First-principles data

DFT-HSE06 gives Al<sub>2</sub>Ga<sub>3</sub>PAs<sub>4</sub> in R3m (-2.4% [11-20] uniaxial strain) an average transverse strain of 0.542 %. DFT-r2SCAN predicts that MnSr<sub>2</sub>O<sub>2</sub>Cl<sub>2</sub> in I4/mmm (-1.6% [001] uniaxial strain) has an average transverse strain of 0.233 %.